Simulation summary

Q: What does DFT (PBEsol) give for NaCl-type lutetium mononitride?
A: The density is 12.10 g/cm³, the average nearest-neighbor distance ⟨dNN⟩ is 2.349 angstrom, the lattice parameter along the a axis is 4.698 angstrom and the average Lu-site bond length (6 nearest neighbors) is 2.349 angstrom.
Experiment gives LuN (Fm-3m) a density of 11.6 g/cm³ (cubic, 298 K) and a = 4.766 Å (rock-salt).

Q: What does PET-OMAD-S (machine-learned potential) give for Mg2SSe in Cm?
A: The volume is 24 A^3/atom.

Task: estimate the DFT (PBEsol) result for ordered Al0.5Ga1.5O3 in R3 ((10-10)-plane biaxial strain: -0.8%).
Answer: cell length c 13.24 angstrom, density 5.906 g/cm³, average nearest-neighbor distance ⟨dNN⟩ 1.898 angstrom, shortest O nearest-neighbour distance 1.868 angstrom, longest O bond length in the first coordination shell 2.108 angstrom and ε⊥ (normal to the (10-10) plane) 0.633 %

Task: estimate the DFT (PBE) result for Ca2FeNbO6 in P4/mmm (remark: doubtful).
Answer: volume 12 A^3/atom